Simulation summary

compound, symmetry, case, method, remark, result
BMn2, I4/mcm, -, BLYP, -, electronic DOS in a window of about ±0.4 eV centered on the Fermi energy 0.997 states/eV per atom
La4SbTe7, P-4m2, "neutral Te vacancy (site 5 of 5), 24-atom cell", PBEsol, -, electronic DOS in a window of about ±0.4 eV centered on the Fermi energy 0.329 states/eV per atom
AlIn2PtSn2Sr3, Amm2, -, PBEsol, -, electronic DOS in a window of about ±0.4 eV centered on the Fermi energy 0.441 states/eV per atom; ΔE_mix vs. P-62m Sr3PtIn3Sn2 and P-62m Sr3PtAl3Sn2 -1.545 meV/atom
C2HfTaV, R3m, -, HISS, "doubtful: the average over energy may be far from the value at the Fermi level itself, and can even change the other way", electronic DOS in a window of about ±0.4 eV centered on the Fermi energy 0.322 states/eV per atom
D03 AlFe3, -, "Ca-for-Fe substitution (next to 4 Al and 4 Fe), 1 in every 24 substituted", r2SCAN, -, electronic DOS in a window of about ±0.4 eV centered on the Fermi energy 0.688 states/eV per atom; DOS spin polarization near EF -50.14 %; net spin magnetic moment per cell 57.09 μB; highest spin magnetic moment among all atomic sites 2.703 μB
Co5In2Ni, Cm, -, PBEsol, -, electronic DOS in a window of about ±0.4 eV centered on the Fermi energy 1.139 states/eV per atom; DOS spin polarization near EF -61.34 %; highest spin magnetic moment among all atomic sites 1.861 μB
Ag3Al5, P4mm, "Ge substituting for Al (site 5 of 5), 1 in 20", r²SCAN+rVV10, -, electronic DOS in a window of about ±0.4 eV centered on the Fermi energy 0.316 states/eV per atom
Co3Si, I4/mcm, "Ge substituting for Si, 1 in 8", PBEsol, -, electronic DOS in a window of about ±0.4 eV centered on the Fermi energy 1.310 states/eV per atom; DOS spin polarization near EF -26.33 %; net spin magnetic moment per cell 15.69 μB; highest spin magnetic moment among all atomic sites 0.790 μB
RbEuS2, R-3m, "Sb substituting for S, 1 in 14", HSE06, -, electronic DOS in a window of about ±0.4 eV centered on the Fermi energy 0.346 states/eV per atom; DOS spin polarization near EF 100 %; net spin magnetic moment per cell 47 μB; highest spin magnetic moment among all atomic sites 6.859 μB
La8Ir3RhAu3, R-3m, "neutral Ir vacancy, 30-atom cell", BLYP, -, electronic DOS in a window of about ±0.4 eV centered on the Fermi energy 0.731 states/eV per atom
AlPb2Ti5, I4/mcm, -, optPBE-vdW, -, electronic DOS in a window of about ±0.4 eV centered on the Fermi energy 1.167 states/eV per atom
BiC2GeHf4, P-6m2, -, HISS, -, electronic DOS in a window of about ±0.4 eV centered on the Fermi energy 0.332 states/eV per atom